First-principles data

1. 2H-tungsten(IV) selenide, Mo substitutional on W complexed with the H interstitial, 2H polytype, at the measured lattice, charge +1, atom: Mo with 6 Se at 2.52 to 2.53 Å, part of the defect: r2SCAN ΔSCF (remark: such values missed their lab check, which had only other elements) Mo 3d BE shift referenced to the molybdenum-on-tungsten defect with charge 0 0.35 eV, Mo 3d initial-state CLS vs. Mo_W (q = 0) 0.35 eV, final-state contribution to the Mo 3d core-level shift relative to Mo on the W site in charge state 0 0.00 eV